B4 zinc(II) oxide, Ag–Na defect pair (Ag_{Zn}–Na_{Zn}), charge 0, spin 1, about Cs symmetry, nucleus: Zn with 4 O at 1.95 to 1.96 Å, 3.35 Å from the atom with the most spin, mean of 2 alike by DFT-HSE06 (remark: the sign means little, as η is near 1) => ⁶⁷Zn quadrupolar coupling constant CQ 6.44 MHz, ηQ 0.96
the aqueous conversion of [TiCl(OH)3(H2O)2]⁻ (distorted octahedral, doublet) to [TiCl(OH)3]⁻ (tetrahedral, doublet), balanced by liquid water by ωB97M-V/SMD//B3LYP-D4 with no outer waters (remark: not checked against measurements) => ΔG⦵ at 25 °C -0.3 kJ/mol
a-In-Zn-O (cation ratio In:Zn = 2:1), H atom (of a hydroxyl; nearest O at 0.992 and 1.73 Å; its O has In at 2.13 Å (which has 6 O), In at 2.16 Å (6 O)) at interstitial H (charge +1; as a hydroxyl; nearest metals In at 2.6 Å, In at 2.7 Å, In at 3.0 Å, In at 3.1 Å and In at 3.1 Å) by LAK on r2SCAN geometries (remark: such values missed their lab check, which had only other elements; a learned potential made the glass; includes a lasting rearrangement of the glass) => ²H QCC (C_Q) 0.213 MHz, asymmetry parameter η of the electric field gradient tensor 0.06
fluorine substituting for oxygen in amorphous indium gallium zinc oxide (In:Ga:Zn = 1:1:4), O site, original bond lengths 1.82 Å (Ga), 1.90 Å (Zn), 1.94 Å (Zn), Fermi energy at the CBM, relative to ½F₂ and ½O₂ by DFT-r2SCAN (remark: a learned potential made the glass; not checked against measurements; one site in one model) => ΔEf (charge +1) -0.85 eV